Computed values

[HSE06+D3(BJ)] Nb₁₀SeO₃ (Amm2) (remark: doubtful: the cell and its end members may not have kept one structure): ΔE_mix vs. I4/mmm Nb₅O₂ and I4/mmm Nb₅Se₂ = 93.32 meV atom⁻¹